Q: What does LDA give for Li2RuO3 (space group C2/c) (C2 order with 56% unlike pairs) (remark: doubtful: it includes the strain energy of another functional's geometry)?
A: The ΔE vs. Immm order is 0.927 meV atom⁻¹.

Task: estimate the r2SCANh result for Sn2GeSe3 (space group No. 15) (remark: doubtful: it includes the strain energy of another functional's geometry).
Answer: ΔE vs. Immm order 0.649 meV atom⁻¹

Task: estimate the r²SCAN result for SnCd2S3 (space group No. 15).
Answer: ΔE vs. Immm order -10.71 meV atom⁻¹